DFT results

| Crystal | Symmetry | Case | Method | Remark | Result |
|---|---|---|---|---|---|
| Rh(111) (clean surface) | - | O atom (bonded to N) of intact adsorbed N2O, coverage 1.01 per nm² | r2SCAN on r2SCAN+rVV10 geometries | at best metastable, as a reacted form is lower | Bader charge on O in the ground state -0.42 e; net Bader charge of the core-ionized oxygen atom, core-hole charge included -0.43 e; adsorbate's uptake of Bader electrons in response to core ionisation (overstates the charge transfer) 0.91 |
| the second intermediate in the aqueous cleavage of the Si-Si bond of SiH2(OH)-SiH2SiH3 (a cluster model of silicon) by HF2⁻ | - | 3 further explicit waters, etchant at 1 mol/L, associative path; at this point: with the bond broken and a new group on the center | ωB97M-V/SMD//B3LYP-D4 | - | intrinsic atomic orbital (IAO) charge on the Si center 1.44 e; IAO partial charge of the leaving silicon atom -0.35 e; Si-F WBO (newly formed bond) 0.60 |
| beta-silicon nitride | - | silicon-on-nitrogen antisite, on the N site with 3 Si neighbours at a mean 1.74 Å, net spin 1 μB at charge 0 and 0 μB at charge -1, in a metastable form at charge 0 | DFT-HSE06 | one charge is never the lowest (negative U); such barriers missed their lab check, and real ones can be far lower | classical barrier for electron capture at charge state 0 (configuration-coordinate diagram) 1.54 eV; non-radiative electron-capture barrier by Marcus theory, starting from charge state 0 1.09 eV; nonradiative hole capture barrier in the Marcus approximation, charge state -1 before capture 0.44 eV |
| H interstitial in 1:1:2 (In:Ga:Zn) amorphous In-Ga-Zn oxide | - | 162-atom sample no. 3 | HISS + transition-state theory with r2SCAN prefactors | a learned potential made the glass; the activation energy is too high, to judge by measurements; the highest saddle's energy is only estimated | diffusion activation energy of the defect (charge state +1, 100–400 °C) 1.12 eV; Arrhenius pre-exponential of the diffusivity as log10(D_0 in cm²/s), q = +1, T = 100–400 °C -1.6 |
| a-Al2O3 with a surface OH coverage of 7.2 per nm² | - | reaction ethanedithiol → C2H5S2* + H* (by S-H scission; ethanedithiol = 1,2-ethanedithiol), 1.11 nm² cell, gas at 10 Pa | transition-state theory on HSE06-D3(BJ)//r2SCAN+rVV10 | r2SCAN+rVV10 missed its lab check on sticking probabilities; one patch of a glass that a learned potential made; the slab has a lower form; with estimated vibrations | log k (base 10, k in s⁻¹) for the surface reaction from the adsorbed state at 250 °C 5.2 |
| gaseous LuMe3⁻ | - | doublet, anion of: trimethyllutetium | ωB97X-D3(BJ) | - | net Hirshfeld charge on the Lu atom 0.21 e; net Hirshfeld charge of each methyl (CH3) ligand -0.40 e; Hirshfeld spin density on Lu 0.87; Hirshfeld spin population on each methyl ligand 0.04 |
| bare Cu(111) slab | - | bis(ethylcyclopentadienyl)ruthenium adsorbed on a full inhibitor layer of methanethiol (bound by MeSH → CH3S* + ½ H2; 6.1 per nm²), less one molecule per cell,, 1.48 nm² cell | rev-vdW-DF2//r2SCAN+rVV10 | not checked against measurements; the inhibitors move aside, over an unknown barrier | adsorption energy for molecular (undissociated) adsorption, negative if favorable -0.73 eV |
| gas-phase reaction between SiCl(CH3)3 and atomic H yielding Si(CH3)3 and HCl by abstraction | - | - | ωB97M-V//ωB97X-D3(BJ) | this method missed its lab check on activation energies | ΔH‡(298 K) relative to separated reactants on the doublet surface 84.0 kJ/mol |
| gaseous Rh(NMe2)3⁺ | - | doublet, cation of: tris(dimethylamido)rhodium | PBE0-D3(BJ)//ωB97X-D3(BJ) | a structure keeps a stray imaginary mode | quartet–doublet electronic energy gap (E_Q − E_D) 0.67 eV |
| pair of neutral Ru and La atoms in vacuum | - | lowest electronic state found, the interaction energy over the bare nuclei's repulsion | scalar-relativistic r2SCAN | not checked against measurements | interatomic screening function at 0.8 Å separation 0.0145; interatomic screening function at 0.9 Å separation 0.0102; interatomic screening function at 1 Å separation 0.00697 |
| gas-phase reaction between HfF4 and atomic H yielding HfF3 and HF by abstraction | - | - | transition-state theory with Eckart tunneling on PW6B95-D3(BJ)//ωB97X-D3(BJ) | not checked against measurements; strong spin-orbit coupling is left out | log10 of the bimolecular rate constant in cm³/(molecule·s) at 100 °C (high-pressure limit) -23.4; log10 of the bimolecular rate constant in cm³/(molecule·s) at 200 °C (high-pressure limit) -20.6; log10 of the bimolecular rate constant in cm³/(molecule·s) at 300 °C (high-pressure limit) -18.7; log10 of the bimolecular rate constant in cm³/(molecule·s) at 400 °C (high-pressure limit) -17.4 |
| amorphous In-Zn oxide (In:Zn = 1:5) | - | In atom (bonded to 5 O; to 6 O without the defect; 2.63 Å from the defect) at an O vacancy (charge 0; the missing O was bonded to 3 In and 2 Zn; nearest metals In at 1.5 Å, Zn at 2.2 Å, Zn at 2.3 Å, In at 2.6 Å and In at 2.6 Å) | DFT-r2SCAN | not checked against measurements; a learned potential made the glass; with the core hole its sign may differ | initial-state indium 1s core-electron binding energy minus its mean value in the film without defects -0.42 eV; defect-induced initial-state shift in the In 1s binding energy of the same atom 0.34 eV |
| hydrogen-occupied oxygen vacancy (one H) in a-In-Ga-Zn-O, metal atomic ratio In:Ga:Zn = 2:1:1 | - | charge 0, with H bonded to Ga at 1.63 Å, Zn at 1.91 Å, and 2.35 Å from the nearest O | DFT-r2SCAN | a learned potential made the glass | H Bader charge -0.47 e |
| interstitial F in amorphous In-Ga-Zn oxide (In:Ga:Zn = 3:1:2) | - | at a site where it rests at charge -1 as a fluoride ion, with F bonded to Zn at 1.96 Å, In at 2.20 Å, In at 2.54 Å, Fermi level at the conduction band minimum, against ½F2 | DFT-HSE06 | a learned potential made the glass; not checked against measurements; one site in one model | defect formation energy, q = -1 -3.06 eV |
| a Si dangling bond (backed by two Si and one O) with added H near the interface of HfO2/SiO2 on Si(001) | - | 0.5 Å into the Si from interface 4, the lower (001) face of Si against SiO2 | DFT-r2SCAN | one site in one model; shallow levels aren't counted; a lower structure may be missing | stable charge q for E_V ≤ E_F ≤ E_C of Si 0.00 e |
| aluminum (Al) | Fm-3m | in tension along [221], other stresses relaxed | DFT-r2SCAN | - | [1-10] lateral strain at a longitudinal tensile strain of 1% -0.2 %; [1-10] lateral strain at a longitudinal tensile strain of 2.5% -0.6 %; [1-10] lateral strain at a longitudinal tensile strain of 5% -1.0 %; [1-10] lateral strain at a longitudinal tensile strain of 7.5% -1.5 %; [1-10] lateral strain at a longitudinal tensile strain of 10% -1.8 %; [1-10] lateral strain at a longitudinal tensile strain of 12.5% -2.1 % |
| monolayer GeSe in the SnS structure | - | at +2% biaxial strain, relaxed from a polar start | DFT (LDA) | not checked against measurements | lattice constant along the armchair (AC) axis 4.106 Å; zigzag-direction cell parameter 3.991 Å; thickness between the outermost atomic planes 2.58 Å; polar displacement of the metal atoms along the armchair direction 0.299 Å; in-plane electric polarisation (P_2D) 312 pC/m; metal-ion effective charge averaged over its polar off-centering 5.3 e |
| gallium arsenide (GaAs) | - | arsenic self-interstitial, charge 0, spin 1/2, about Cs symmetry, nucleus: Ga with 4 As at 2.44 to 2.46 Å, 5.6 Å from the atom with the most spin, mean of 2 alike | r2SCAN on HSE06 geometries | the isotropic part lacks core polarization; in a test radical the isotropic part was over 25% off the all-electron value | A_iso(⁶⁹Ga) 35.1 MHz; ⁶⁹Ga anisotropic hyperfine parameter b (A∥ = a + 2b) 4.23 MHz |
| H atom loss from gaseous InH3(PH3) to form InH2(PH3) | - | - | ωB97M-V//ωB97X-D3(BJ) | not checked against measurements | energy required to break the bond at T = 0 K 3.13 eV |
| YCuPb intermetallic | P6_3mc | r2SCAN structure | DFT-r2SCAN | - | specific Sharvin conductance, (0001) plane 0.0673 ×10¹⁵ S/m²; specific Sharvin conductance, (10-10) plane 0.109 ×10¹⁵ S/m²; specific Sharvin conductance, (11-20) plane 0.112 ×10¹⁵ S/m²; specific Sharvin conductance, (10-11) plane 0.102 ×10¹⁵ S/m² |
| CH2CHCHNC(ads) → CH2CHCH(ads) + CN(ads) on δ-Ni2Si(100) with Ni termination, axes b < a < c | - | - | harmonic transition-state theory on rev-vdW-DF2 | this method missed its lab check on barriers | log10 of the forward rate constant in s⁻¹ at 200 °C 2.1; log10 of the forward rate constant in s⁻¹ at 300 °C 4.0; log10 of the forward rate constant in s⁻¹ at 400 °C 5.3; common logarithm of the rate constant of the back reaction in s⁻¹ per site, at 300 °C and unit coverages 3.1 |
| first intermediate in the aqueous cleavage of the Si-O bond of Si(OH)3-OH by H3PO4 | - | 3 further explicit waters, etchant at 1 mol/L, associative path; at this point: adduct | B3LYP-D4/C-PCM | - | distance between the central Si and the leaving O 1.663 Å |
| ionizing collision of an electron with a free FeF3 molecule producing FeF2 + F⁺ + 2e | - | - | PBE0-D3(BJ)//ωB97X-D3(BJ) | not checked against measurements | 0 K thermochemical limit for the reaction 20.87 eV |
| bare monoclinic-phase ZrO2 (-111) substrate | - | C atom (in C9H24HfN3; bonded to 3 H and C; one of 3 alike) of the adsorbed product of the step Hf(NEtMe)4 → Hf(NEtMe)3* + NEtMe*, coverage 0.75 per nm² | HSE06 ΔSCF on r2SCAN+rVV10 geometries | its lab check passed, but had no case like this; the product may have lower forms | C 1s BE (vs. E_vac of the adsorbate-free surface, one-point calibration to experiment) 289.97 eV |